Simulation summary

CsLiHfF6 [P312]
functional: DFT (r2SCAN)
hole mass (harmonic mean over directions): 2.364 m_e

ordered BeSe0.5Te0.5 [I-42d, no. 122], +2.25% equibiaxial strain in (100), other strain components zero
functional: B3PW91
theoretical smallest direct gap: 3.541 eV

eta-AuSn4 [Ccce, no. 68], uniaxial strain ∥ [100]: -1.5%
functional: DFT (r2SCAN)
remark: doubtful
energy relative to the unstrained cell: 1.247 meV/atom

RbAgPbF6 [P312, no. 149], fixed CsAgPbF6 cell
functional: DFT-PBEsol
remark: doubtful
mean electronic relative permittivity: 2.255
long-wavelength refractive index (mean over directions): 1.502

Ba2SeH2 [P-3m1, no. 164], at p = 8 GPa
functional: r2SCAN+D4
lowest optical phonon at the zone centre (negative if imaginary): 84.06 cm⁻¹
mean electronic relative permittivity: 4.585
long-wavelength refractive index (mean over directions): 2.141
birefringence (extraordinary less ordinary index): -0.008

V5Mo [P-3m1, no. 164], (0001) in-plane biaxial strain of -1.2%
functional: DFT-PBEsol
lowest optical phonon at the zone centre (negative if imaginary): 186.3 cm⁻¹

Cs3ClBr2 [P-3m1, no. 164]
functional: MACE-MPA-0 (machine-learned potential)
formation energy: -1.97 eV/atom

Ca2PdZn3 [R-3m, no. 166]
functional: MACE-MPA-0 (machine-learned potential)
formation energy: -0.44 eV/atom

CaYPt2 [P4/mmm, no. 123], [001] axis strained by +1.5%, remaining dimensions unchanged
functional: DFT (r2SCAN)
lowest optical phonon at the zone centre (negative if imaginary): 68.93 cm⁻¹

Ag2InBSe4 [I-4, no. 82]
functional: DFT-PBEsol
hole mass (harmonic mean over directions): 0.611 m_e
shear modulus (Hill average): 16.09 GPa
Young's modulus (Hill average): 44.63 GPa
elastic constant C11: 85.13 GPa
elastic constant C12: 57.21 GPa

TiCo4Ag3 [I4/mmm]
functional: PET-OMat-S (machine-learned potential)
shear modulus (Hill average): 51.17 GPa
Young's modulus (Hill average): 135.2 GPa
elastic constant C11: 178.1 GPa
elastic constant C12: 116.6 GPa
elastic constant C13: 103.5 GPa
elastic constant C33: 142.7 GPa

CdPtSn2O6 [Cmmm, no. 65]
functional: r2SCAN+rVV10
density of states within about 0.2 eV of the Fermi level: 0.063 states/eV per atom

Ni5Ag [Cmmm], on the lattice of Ni5In
functional: DFT (LDA)
density of states within about 0.2 eV of the Fermi level: 1.850 states/eV per atom
spin polarisation near the Fermi level: -77.90 %
largest spin moment on one atom: 0.559 μB

ordered In0.6Al0.4P [I-4m2, no. 119]
functional: MS-PBEl
volume: 23.9 Å³/atom

Mg4AlSn [P4/mmm]
functional: DFT-PBEsol
resistivity times mean free path, ρλ (in the basal plane): 18.79 10⁻¹⁶ Ω m²
resistivity times mean free path, ρλ (along c): 20.42 10⁻¹⁶ Ω m²
Poisson's ratio (Hill average): 0.265
longitudinal speed of sound in a polycrystal: 5.196 km/s
transverse speed of sound in a polycrystal: 2.940 km/s
elastic Debye temperature: 333.6 K

CaScTiPt2 [I-4m2]
functional: vdW-DF
density of states within about 0.2 eV of the Fermi level: 0.908 states/eV per atom